Within hybrid DFT (HSE06), Cu₂BeSiS₄ in I4̄ is found to have a calculated band gap of 2.99 eV. Experiment gives Ge2Se3 (amorphous) an optical gap of 1.8 eV. Ge2Se3 in P-31m was studied in hybrid DFT (HSE06), where its calculated band gap equals 1.30 eV. Within HSEsol, Mg₈Sn₇GeAs₁₆ in I4̄ is found to have a calculated band gap of 1.29 eV. Ba(N₃)₂ in P2₁/m was studied in hybrid DFT (HSE06), where its calculated band gap equals 5.10 eV. Ra₂HoTaO₆ in Fm3̄m was studied in DD-r²SCANH (remark: 4f levels left out), where its calculated band gap equals 6.00 eV. LiMgSb in P6₃mc was studied in hybrid DFT (HSE06), where its calculated band gap equals 1.60 eV. In the lab, Cu2ZnSiTe4 (stannite, I-42m) shows a band gap of 1.47 eV (300 K, direct). Cu₂ZnSiTe₄ in I4̄ was studied in DD-r²SCANH with spin-orbit coupling, where its calculated band gap equals 1.02 eV. Cs₁₂RhIr₃F₂₈ in Immm was studied in hybrid DFT (HSE06), where its calculated band gap equals 0.96 eV. Within hybrid DFT (HSE06), TeSO4 in Cc is found to have a calculated band gap of 4.30 eV. Within DD-r²SCANH with spin-orbit coupling, CdZn₂O₃ in Cmc2₁ is found to have a calculated band gap of 2.29 eV. Within hybrid DFT (HSE06), CaPd2Si2 in I4/mmm is found to have a calculated band gap of 0.00 eV. Within DFT (r2SCAN), TiNbC₂ in R3̄m is found to have a calculated band gap of 0.00 eV. In experiments on SrIn2O4 (Pnma), the band gap is 3.6 eV (tunnel structure). calcium ferrite-type SrIn₂O₄ was studied in hybrid DFT (HSE06), where its calculated band gap equals 3.53 eV. perovskite LaTmO₃ was studied in hybrid DFT (HSE06) (remark: 4f levels left out), where its calculated band gap equals 6.45 eV. Within GW (G0W0 from r²SCAN), MgZnSi₂P₄ in I4̄ (start: r²SCAN) is found to have a calculated band gap of 2.20 eV. Within HSE06 with spin-orbit coupling, ZrSbSe in C2/m is found to have a calculated band gap of 0.00 eV. Within DFT (r2SCAN), CrFe₃B₂ in Fmm2 is found to have a calculated band gap of 0.00 eV. Experimentally, Cu2ZnSiSe4 (Pmn21) has a band gap of 2.2 eV (orthorhombic, wurtzite-derived). Cu2ZnSiSe4 in Pmn21 was studied in hybrid DFT (HSE06), where its calculated band gap equals 1.69 eV. MnCr₂O₈ in P3̄ was studied in r²SCAN+rVV10, where its calculated band gap equals 1.77 eV. Y2Zr2O7 in Fd-3m was studied in hybrid DFT (HSE06), where its calculated band gap equals 4.39 eV. K₂AgAs in Cmcm was studied in r²SCANh, where its calculated band gap equals 1.94 eV. When CuGe2P3 (phase not stated) is measured, the band gap is 0.9 eV (298 K). CuGe₂P₃ in Cc was studied in hybrid DFT (HSE06), where its calculated band gap equals 0.64 eV. InGa₂Te₃ in C2/m was studied in DD-r²SCANH with spin-orbit coupling, where its calculated band gap equals 1.72 eV. Within hybrid DFT (HSE06), Cd₂Ga₂Se₅ in R3m is found to have a calculated band gap of 0.00 eV.